First-principles data

Within ωB97M-V/SMD//B3LYP-D4 with 12 explicit outer waters, the aqueous species Sb(OH)$_{6}$⁻ (six-coordinate octahedral, total spin 0) is found to have a mean total intrinsic atomic orbital charge on the outer waters of -0.33 e.